Simulation summary

## clean (010) face of orthorhombic NiSi (Pnma, shortest axis b), I atom (bonded to 2 Ni of the surface) of reacted TiI4 (split into I2Ti (on Ni and Si), I (on Si) and I (on Ni)), coverage 0.89 per nm²
RPBE ΔSCF on r2SCAN+rVV10 geometries results
remark: not checked against measurements; the thin slab distorts; the surface is metastable, as it has a lower form; other products may be lower
core-level I 3d5/2 binding-energy shift (relative to I bonded to Ti in gaseous titanium tetraiodide, after adding the adsorbate-free surface's work function): -2.53 eV

## clean monoclinic HfO2(-111) slab, I atom (bonded to Hf, and to Hf of the surface; I-Hf 2.95 Å, I-surface Hf 3.03 Å) of intact adsorbed HfI4, coverage 0.76 per nm²
HSE06 ΔSCF on r2SCAN+rVV10 geometries results
remark: not checked against measurements
core-level I 3d5/2 binding-energy shift (relative to I bonded to Hf in gaseous HfI4): -1.76 eV